Be on B's site next to a vacancy of N in h-BN in P63/mmc (at the measured lattice, charge +1, spin 1/2, about Cs symmetry, nucleus: B with 3 N at 1.40 to 1.48 Å, 2.57 Å from the atom with the most spin, mean of 2 alike) was studied in PBEsol on HSE06 geometries (remark: this charge is never the stable one), where its isotropic ¹¹B hyperfine coupling constant equals 8.10 MHz, its A_dip(¹¹B) (A∥ = A_iso + 2A_dip) equals 0.99 MHz, its ¹¹B nuclear quadrupole coupling eQV_zz/h equals 3.36 MHz and its spin-up minus spin-down electron count in the atom's Voronoi cell equals 0.004 electrons.